Calculated properties

r²SCAN gives LaScCu4 (Cmmm) a unit cell dimension a of 4.249 Å, a b of 7.364 Å and a unit-cell edge length c of 6.897 Å.

r²SCAN gives Co<sub>Pd</sub> in B19 TiPd (Pmma) (12.5% Co doping) a unit cell dimension a of 4.504 Å, a b of 2.789 Å, a unit-cell edge length c of 4.825 Å, an average of the 12 shortest interatomic distances from the doping site of 2.711 Å and a change in cell volume per atom of -1.851 %.

r²SCAN gives V<sub>Ti</sub><sup>0</sup> (site 3 of 4) in rhombohedral Ti<sub>4</sub>WAl<sub>2</sub>C<sub>3</sub> (R3m) (pure-element reservoirs, 40-atom supercell) an E<sub>f</sub> of 5.78 eV.

PBEsol gives a two-dimensional structure of MnSnSe<sub>4</sub> an electronic DOS in a window of about ±0.4 eV centered on the Fermi energy of 0.311 states/eV per atom, a spin polarization near E<sub>F</sub> of -17.34 % and a max. atomic spin moment m<sub>s</sub> of 2.804 Bohr magnetons.